Zn2HfO4 [C2/m], Sb substituting for Zn, 1 in 10 / r²SCAN / lattice parameter along the a axis: 11.60 Å / b lattice parameter: 3.247 Å / c-axis length: 5.060 Å / mean distance between the dopant and its 4 nearest neighbours: 2.284 Å / change in average atomic volume: 1.764 %